Computed values

(101) surface of α-cristobalite SiO$_{2}$ with 4.9 Q³ silanols/nm², band of the Si-O stretch of OH bonded to Si (the lower in wavenumber of 2 such; one mode per cell) at the reacting site after the step O-H* + Hf(MeCp)2Me(OMe) → O-Hf(MeCp)2(OMe)* + CH4, cell area 1.6 nm² | DFT-PBEsol (remark: such values missed their lab check in r2SCAN+rVV10; another conformer than in r2SCAN+rVV10; the product may have lower forms) | harm. freq.: 922 1/cm